Computed values

compound; case; functional; remark; result
hydrogenated amorphous silicon carbon nitride (SiCN:H) with 39 at.% H (model composition Si36N22C28H54); reaction Si-C + NH3 → Si-NH2 + H-C of one molecule with one Si-C bond, prior to the molecule's approach to one 1.9 Å bond taken as typical, where the attacked silicon bonds to 1 N and 3 C and the departing carbon to 1 H and 3 Si, making angles of 104°, 110° and 121° with the bond; r²SCAN+rVV10; the glass is a bond-switching model; "q_Bader(attacked Si) 2.82 e; atoms-in-molecules (AIM) net charge of the leaving carbon -2.09 e"
porous low-k organosilicate glass (SiCOH) with two methyl groups per three Si atoms (simulated as Si27C18O45H54); reaction Si-O + HBr → Si-Br + H-O of one molecule with one Si-O bond, single representative site in the absence of the molecule, bond length 1.62 Å, bond angle 141° at O, nearest neighbors 4 O for the attacked Si and 2 Si for the leaving O; r²SCAN+rVV10; the glass is a bond-switching model; "q_Bader(attacked Si) 3.27 e; atoms-in-molecules (AIM) net charge of the leaving oxygen -1.64 e"